DFT results

orthorhombic Al₈Cu₃Ru (C222) ((010) biaxial strain, ε = -1%) was studied in DFT (PBE), where its theoretical band gap equals 0.00 eV.

Within DFT (PBEsol), Hf2Ti3N5 (R-3m) (+2% uniaxial strain along [0001], other dimensions held) is found to have a density of states within about 0.2 eV of the Fermi level of 0.395 states/eV per atom, an energy relative to the unstrained cell of 5.875 meV/atom and a uniaxial stress, positive in tension of 9.446 GPa.

rhombohedral Co₂CrSb₂Ti (R3m) (+1% axial strain in the [112̄0] direction) was studied in SevenNet-0 (machine-learned potential), where its energy relative to the unstrained cell equals 0.470 meV/atom and its uniaxial stress, positive in tension equals 0.897 GPa.

hexagonal CuRh (P6̄m2) ((0001) biaxial strain, ε = -1%) was studied in SCAN (remark: doubtful: the run may have ended in a false, metastable or unconverged electronic or spin state), where its net moment equals 0.00 μB/atom.

Within SevenNet-l3i5 (machine-learned potential), orthorhombic Al₄P₂SeTe (Fmm2) (remark: without LO-TO splitting) is found to have a top optical phonon of 420 cm-1.

trigonal Ge₂O₈PbSi (P3) was studied in SevenNet-l3i5 (machine-learned potential), where its volume equals 19.6 Å³/atom.

Within DFT (PBE), tetragonal O₂Te (P4₃2₁2) ((001) biaxial strain, ε = +1.6%) is found to have a strain normal to the (001) plane of -0.434 %.

orthorhombic C₃PbSi₂ (Imm2) (+0.8% axial strain in the [010] direction) was studied in mBJ, where its mean electron mass equals 0.34 m_e.